* platinum dialuminide (PtAl2) (Fm-3m, No. 225), In_Al defect, rich limits set by the pure elements or spontaneous vacancies, ignoring other compounds: r2SCAN (remark: not checked against measurements) defect formation energy of dissolved In, Pt-rich chemical potentials, bulk In reference -0.55 eV, defect formation energy of dissolved In, Al-rich chemical potentials, bulk In reference 0.90 eV
* A-lanthanum(III) oxide, vanadium dopant on a La site, charge 0, spin 1, about C3v symmetry: PBEsol on HSE06 geometries total net spin on lanthanum atoms 0.07 electrons, total net spin on oxygen atoms 0.17 electrons, total net spin on vanadium atoms 1.76 electrons
* C on Ga's site with added H near the interface of Al2O3 on GaN(0001), 5.9 Å into the GaN from interface 1, the Ga face, (0001), of GaN against Al2O3: r2SCAN (remark: one site in one model; the passivant doesn't stay bonded at the defect; not checked against measurements) E_pass (vs. H2 molecules, E_F at GaN midgap, exothermic if negative) -0.60 eV
* Al on Sn's site in free-standing monolayer SnO: HSE06 (remark: the same atoms are lower as another defect; such values missed their lab check) (1-/0) CTL above the VBM 2.77 eV, (1-/0) CTL below the CBM 1.22 eV, ε(0/-1) − E_vac -3.33 eV
* gas-phase dissociative ionization e⁻ + CoCp(SMe2) → CoCp⁺ + Me2S + 2 e⁻: r²SCAN-D4//ωB97X-D3(BJ) (remark: not checked against measurements) thermochemical onset at 0 K 8.44 eV
* the aqueous cleavage of the Si-O bond of Si(CH3)2-O in the ring Si(CH3)2O(SiH2O)3 (a cluster model of a low-k organosilicate) by HF with H3O⁺, 3 further explicit waters, etchant at 1 mol/L, its parts already together, direct path with no adduct: ωB97M-V/C-PCM//B3LYP-D4 (remark: this method missed its lab check) ΔG‡ at 25 °C (maximum rise in G from the reactants or any prior minimum) 97.0 kJ mol⁻¹, common logarithm of the transition-state theory (TST) rate per bond per second with 1 molar pre-associated etchant at 25 °C -4.2
* reaction Ru(CH3)Cp(CO)2* → Ru(CH3)Cp(CO)* + CO* on Ru(0001) precovered with 1.9 (Cp) per nm², 1.59 nm² cell: harmonic transition-state theory on rev-vdW-DF2 (remark: this method missed its lab check on clean surfaces' barriers; may be too fast, as any rise to the separated fragments isn't counted) log10(k_f/s⁻¹) at 200 °C 10.4, log10(k_f/s⁻¹) at 300 °C 11.0, log10(k_f/s⁻¹) at 400 °C 11.4, log10(reaction probability per collision from the gas) at 300 °C, site blocking by the layer ignored 0.0
* reaction Nb(CH3O)5(g) + 2 SiH2I2(g) → NbSi2(s) + 5 HCHO(g) + 5/2 H2(g) + 4 HI(g): r²SCAN+rVV10//rev-vdW-DF2 (remark: this method missed its lab check, putting depositions too far uphill) E_elec(products) − E_elec(reactants) 10.87 eV, free energy change of the reaction at 200 °C, 1 bar of each gas 4.46 eV, free energy change of the reaction at 300 °C, 1 bar of each gas 3.37 eV, free energy change of the reaction at 400 °C, 1 bar of each gas 2.28 eV
* rock-salt PbSe (Fm-3m), Ga on Pb's site: DD-RSH-CAM (remark: spin-orbit coupling matters here, and is left out; this method missed its lab check) (1-/1+) CTL above the VBM 0.36 eV, (1-/1+) CTL below the CBM 0.18 eV
* amorphous SiO2 surface model (OH coverage = 4.1 nm⁻²), band of the bend of OH bonded to Si (mixed with the Si-O stretch of OH bonded to Si; motion of the slab's own bonds; the lower in wavenumber of 2 such; 2 modes per cell) at the reacting site after the step O-H* + O-Ru(C5H5)* → (O)2Ru* + CpH (earlier: RuCp2 binds at O-H and loses Cp as CpH), 1.5 nm² cell: r²SCAN+rVV10 (remark: one small patch, and a learned potential made the glass; the product may have lower forms) weight of the assigned motion in the band 66 %
* amorphous oxide of In and Zn in the atomic ratio 2:1, O atom (bonded to 1 In and 2 Zn; 2.92 Å from the defect) at interstitial H (charge -1; as a hydroxyl; nearest metals Zn at 2.5 Å, Zn at 2.6 Å, Zn at 2.6 Å, In at 2.7 Å and In at 2.8 Å): r2SCAN (remark: not checked against measurements; a learned potential made the glass; it may ionize in a larger cell; metals trap two of the electrons, and in HSE06 such forms are almost never as stable as charge +1; without the cell's charged background, about 0.2 eV higher per unit of positive charge; with the core hole its sign may differ) initial-state O 1s binding energy relative to the average for oxygen in the defect-free film -0.23 eV, O 1s BE shift (initial state only, same atom, defective minus pristine) -0.28 eV
* clean (001) face of ZrO2 in the monoclinic phase, surface Zr atom (bonded to 5 O, and to O of the adsorbate; 0.9 Å below the adsorbate-free surface's top heavy atom) beside reacted MeOH (split into CH3O (on Zr) and H (on O)), coverage 0.93 per nm²: r²SCAN+rVV10 (remark: the surface is metastable, as it has a lower form; other products may be lower) minimum bond distance r_min(Zr–O) 2.04 Å, maximum Zr–O bond length 2.30 Å, d(Zr–O_ads) 2.17 Å
* bare Ni(111), N atom (in NH2; bonded to 2 H, and to 2 Ni of the surface; one of 2 alike) of the adsorbed product of the step N2H4 → NH2* + NH2* (N2H4 dissociates at its N-N bond), coverage 1.20 per nm²: r²SCAN ΔSCF on r²SCAN+rVV10 geometries (remark: the product may have lower forms) N 1s core-level binding energy (CLBE, Fermi-level reference, aligned to one measured peak) 397.78 eV
* bare, unpassivated (101) surface of the anatase polymorph of TiO2, surface Ti atom (bonded to 5 O, and to Cl of the adsorbate; 0.8 Å below the adsorbate-free surface's top heavy atom; one of 2 alike) beside intact adsorbed SiHCl3, coverage 0.86 per nm²: r²SCAN on r²SCAN+rVV10 geometries (remark: at best metastable, as a reacted form is lower) ground-state Bader charge of Ti 2.26 e, Bader charge on Ti in the core-hole state, including the charge of the hole 2.06 e
* P42/nmc HfO2 containing 3.12 cation% Mg, compensating O vacancies on 1.56% and further uncompensated O vacancies on 3.12% of the O sites, stress-free, one quasi-random Hf31MgO61 cell: r²SCAN+rVV10 (remark: the tetragonal cell is distorted, and is tetragonal only on average; the atoms moved further after the cell was relaxed, which leaves some stress) mass density 10.343 g/cm3
* bilayer of ZrSSe (S-Zr-Se from the bottom) sliding from AbC AcB to AbC BaC stacking, sites lettered from the bottom, anions in capitals: LDA (remark: not checked against measurements) peak interlayer shear stress out of AbC BaC stacking 261 MPa
* InP(110) at zero adsorbate coverage, etch step CF4(g) → CF3 (on 1 P) + F (on 1 In) (CF4 breaking its C-F bond), 1.47 nm² cell: r²SCAN+rVV10 fluorine-carbon distance in the transition-state geometry, for the bond that breaks 1.96 Å, lower bound on ν‡, the imaginary frequency at the saddle point 306 1/cm
* SiO2/Si(001) interface (model 3), Si dangling bond (backed by three Si, a centre of the Pb family) near the interface, 0.9 Å into the Si from interface 1, total charge 0, reaction: Si-F → bare Si + F in a nearby bond: HSE06 (remark: one path at one site in one model; not checked against measurements) energy of the final state relative to the initial state 1.79 eV
* CoSi2 (Fm-3m), interstitial V: r2SCAN V Bader charge 0.98 e, magnetic moment on the V atom 0 μB, relaxation volume 8.5 Å3, shortest vanadium-silicon distance 2.44 Å, shortest vanadium-cobalt distance 2.62 Å
* zinc monoxide (ZnO), Ru_Zn defect, charge +2, no free-carrier scattering, 1e20 defects/cm³: r²SCAN + T-matrix and Boltzmann transport (remark: this method missed its lab check on dopants that give free carriers; the longest shear waves are probably too slow) average inverse relaxation time for phonon-defect scattering at 0.5 THz (mass term only) 0.0038 ns⁻¹, average inverse relaxation time for phonon-defect scattering at 1 THz (mass term only) 0.062 ns⁻¹
* product complex of the gas-phase reaction Hf(MeCp)2(CH3)2 + SiH(NH2)3 → HfH(MeCp)(CH3)2 + Si(NH2)3(cyclo[C(CH3)CHCHCHCH]), singlet; second reactant: a molecular model of a hydride on nitride; surface modeled: silicon nitride: ωB97M-V//ωB97X-D3(BJ) (remark: not checked against measurements) enthalpy at 298 K with respect to the infinitely separated reactants 87.3 kJ mol⁻¹
* a-InGaZnO4 (cooling rate 3 K/ps), Zn atom (bonded to 4 O; 2.91 Å from the defect) (the higher in shift of 2 such) at an O vacancy with one H 3.6 Å away (charge -1; as H on metal; the missing O was bonded to 2 In and 1 Zn; the metals nearest to the vacant site are Zn at 1.4 Å, Ga at 1.5 Å, In at 2.4 Å, Zn at 2.9 Å and Zn at 3.5 Å): r2SCAN (remark: not checked against measurements; a learned potential made the glass; metals trap two of the electrons, and in HSE06 such forms are almost never as stable as charge +1; without the cell's charged background, about 0.2 eV higher per unit of positive charge; with the core hole its sign may differ) initial-state Zn 1s binding energy relative to the average for zinc in the defect-free film 0.40 eV, Zn 1s BE shift (initial state only, same atom, defective minus pristine) 0.26 eV
* Ga-site-doped GaN (P63mc, [Y]/([Y]+[Ga]) = 2.78%, N_Y = 1.2×10²¹ cm⁻³), periodic array of neutral dopants, at the undoped r2SCAN lattice, no spin-orbit coupling: HSE06 on r²SCAN geometries (remark: not checked against measurements) cell volume times rms matrix element of the dopant potential between conduction states separated by 0.61 Å⁻¹ and lying 1.21 eV from the band edge 31 eV Å³
* vapor-phase conversion of RhCl3 into RhHBrCl3 via HBr oxidative addition: ωB97M-V//ωB97X-D3(BJ) (remark: this method missed its lab check on transition metals' reaction enthalpies; a ground state's spin is unsure; a species has a lower, rearranged form) enthalpy change of the reaction at 298 K 40.8 kJ mol⁻¹, reaction free energy ΔG at 100 °C and 1 bar 88.5 kJ mol⁻¹, reaction free energy ΔG at 200 °C and 1 bar 101.1 kJ mol⁻¹, reaction free energy ΔG at 300 °C and 1 bar 113.6 kJ mol⁻¹, reaction free energy ΔG at 400 °C and 1 bar 126.0 kJ mol⁻¹
* gas-phase adduct of BBr(OH)2 with H2O preceding protonolysis to B(OH)3 and HBr, singlet: ωB97X-D3(BJ) ΔS with respect to the free reactants at 298 K and 1 bar -112.9 J/(mol K), overall charge on the first reactant's atoms by Hirshfeld (stockholder) partitioning -0.08 e
* bare Mo(110) surface, band of the umbrella of CH3 bonded to O (one mode per cell) at the reacting site before the step OMe* + H* → MeOH (earlier: MeOH dissociates at a bond to H), 1.1 nm² cell: r²SCAN+rVV10 (remark: such values missed their lab check in r2SCAN+rVV10) ω_harm 1443 1/cm, harmonic wavenumber with deuterium substituted for hydrogen 1084 1/cm
* wurtzite GaN (P63mc), Al on Ga's site next to Mn on Ga's site, charge 0, spin 2, about Cs symmetry: HSE06 total net spin on aluminum atoms 0.01 electrons, total net spin on gallium atoms 0.09 electrons, total net spin on manganese atoms 3.82 electrons, total net spin on nitrogen atoms 0.08 electrons
* reaction RhCp(CO)2* + H* → Rh(CO)2* + CpH* on Rh(211) precovered with 11.2 H per nm², 1.78 nm² cell: r²SCAN+rVV10//rev-vdW-DF2 (remark: the same calculation in rev-vdW-DF2 missed its lab check on clean surfaces' barriers; an adsorbate's ring lies on the surface, and has nearly left its metal; the barrier may be too low, as DFT didn't follow the whole path; DFT didn't follow the whole path; the slab's lower magnetic state isn't used) reaction barrier referenced to the separately adsorbed reactants 0.81 eV
* H3PO4/H3O⁺ pathway for Si–O cleavage of the SiO_xN_y model cluster Si(NH2)(OH)2-OSiH3 in water, 3 further explicit waters, etchant at 1 mol/L, its parts already together, associative path: PBE0-D3(BJ)/SMD//B3LYP-D4 (remark: this method missed its lab check; B3LYP-D4 and ωB97M-V disagree, so the saddle may be misplaced) ΔG‡ at 25 °C (maximum rise in G from the reactants or any prior minimum) 58.9 kJ mol⁻¹, common logarithm of the transition-state theory (TST) rate per bond per second with 1 molar pre-associated etchant at 25 °C 2.5
* the transition state of the gas-phase protolysis Nb(CH3)3Cl2 + HI → Nb(CH3)2Cl2I + CH4, singlet path: ωB97X-D3(BJ) d(Nb–C) of the breaking bond 2.27 Å, MBO(Nb–C) for the breaking bond 0.89, d(H–I) of the breaking bond 1.75 Å, MBO(H–I) for the breaking bond 0.66, Nb-I distance (forming bond) 3.24 Å, MBO(Nb···I) for the bond being formed 0.39
* CH3_ad on the RhAl(110) facet terminated by both Al and Rh in the presence of 15.8 preadsorbed aluminum atoms per nm², 1.01 nm² cell: optB88-vdW//rev-vdW-DF2 (remark: the same calculation in rev-vdW-DF2 missed its lab check on clean surfaces; the surface itself rearranges) ΔE_ads (negative for stable adsorption) -2.45 eV, ΔE_ads relative to the clean surface (positive = weaker adsorption) -0.62 eV
* otherwise Cl-covered Ge(001)-2×1, reaction H2O(g) → OH* + H* (dissociative adsorption) at the two atoms of one dimer (bare Ge and bare Ge), 2.56 nm² cell: HSE06-D3(BJ)//r²SCAN+rVV10 with a ωB97M-V cluster correction (remark: r2SCAN+rVV10 missed its lab check on barriers) forward reaction barrier from the adsorbed state 1.41 eV, relative energy of the transition state (zero = separated reactants) 0.22 eV, reverse reaction barrier 1.62 eV